Simulation summary

Q: What does HISS+SOC give for a (110) film of MgIrZn (about 9 Å thick, with Cd for the outermost Mg)?
A: The work function φ is 4.59 eV.

Q: What does HISS+SOC give for La$_{2}$AuGe (110) in Fm$\bar{3}$m, no. 225 (5.3 Å film)?
A: The work function φ is 2.91 eV.

Q: What does HSE06 give for Fe$_{5}$WSi$_{4}$ (110) in P4/mmm, no. 123 (5.8 Å film)?
A: The work function φ is 4.76 eV.

Q: What does TPSS give for MoGe$_{2}$ (11$\bar{2}$0) in P6$_{2}$22, no. 180 (8.8 Å film)?
A: The work function φ is 4.23 eV.

Task: estimate the r2SCAN result for the (111) surface of Ti3Sb in Pm-3m (11.8 Å film).
Answer: work function φ 4.11 eV

Q: What does PBEsol give for the (10$\bar{1}$0) surface plane of kotulskite (PdTe) in P6$_{3}$/mmc, no. 194 (7.2 Å film)?
A: The work function φ is 4.73 eV.

Task: estimate the r²SCAN+D3(BJ) result for Hf$_{4}$CuZn$_{3}$ (110) in P4/mmm, no. 123 (11.4 Å film).
Answer: work function φ 4.29 eV

Q: What does vdW-DF-cx give for Ca$_{4}$In$_{2}$O (001) in I4$_{1}$/amd, no. 141 (6.8 Å film)?
A: The work function φ is 2.57 eV.

Task: estimate the r²SCAN+rVV10 result for FeNi$_{2}$ (001) in Cmcm, no. 63 (8.7 Å film).
Answer: work function φ 4.79 eV

Task: estimate the PBEsol result for Mg$_{4}$In$_{3}$Ga$_{2}$ (001) in C2/m, no. 12 (8.9 Å film).
Answer: work function φ 4.26 eV

Task: estimate the HISS result for the (100) surface of Pd4AuIn in C2/m (16.8 Å film).
Answer: work function φ 4.41 eV

Q: What does r2SCAN give for the (101) surface of BaCo6As4 in I4/mmm (3.7 Å film) (remark: doubtful)?
A: The work function φ is 4.20 eV.

Q: What does r²SCAN+D3(BJ)-ATM give for CuGe$_{2}$P$_{3}$ (010) in Cc, no. 9 (5.7 Å film) (remark: doubtful)?
A: The work function φ is 5.19 eV.

Q: What does AM05 give for the (100) surface of Ca2Au2Cu in Immm (4.2 Å film)?
A: The work function φ is 2.88 eV.

Task: estimate the WC result for La$_{3}$AuGa$_{2}$ (110) in P4/mmm, no. 123 (10.6 Å film).
Answer: work function φ 2.25 eV

Task: estimate the PBEsol result for AuSn$_{2}$ (001) in C2/c, no. 15 (10.7 Å film).
Answer: work function φ 4.37 eV